[r2SCAN+rVV10] amorphous SiO₂ with 4.1 OH/nm², band of the wag of CH2 bonded to two C (mixed with the wag of CH2 bonded to C and N; 2 modes per cell) at the reacting site after the step O-H* + SiMe3(NC4H8) → O-SiMe2(NC4H8)* + CH4, in-plane cell area of 1.5 nm² (remark: not checked against measurements; one small patch, and a learned potential made the glass; the product may have lower forms): infrared intensity (per cell, field normal to the surface) = 1.3 km/mol